r2SCAN+rVV10 predicts that Pu2InRbBr8 (space group P2/m, no. 10) has an energy of formation of -1.68 eV per atom.
r²SCAN predicts that SnTlPt6 (space group P4/mmm, no. 123) has an energy of formation of -0.24 eV per atom.
r2SCAN+rVV10 gives HfRb2SeS2 (space group Cmcm, no. 63) an energy of formation of -1.70 eV per atom.
r²SCAN gives In6Pd6La (space group Immm, no. 71) an energy of formation of -0.61 eV per atom.